Calculated properties

When the reactant complex of the gas-phase abstraction Ti(N(CH3)2)2Cl2 + NH2 → Ti(CH3NCH2)(N(CH3)2)Cl2 + NH3 (doublet) is calculated with ωB97X-D3(BJ), the net spin population on the first reactant fragment is 0.24.